Computed values

DFT-PBEsol run on Cs2Li2Cd2Se3S (C2) finished: effective mass of electrons = 0.20 m_0
r2SCAN+D3(BJ) run on Sb4Se4I3Cl (Cm) finished: effective mass of electrons = 0.33 m_0